formula & symmetry & method & heat of formation [eV per atom] \\
\hline
Sn$_{2}$HfLa$_{2}$ & Immm, orthorhombic & r²SCAN & -0.6 \\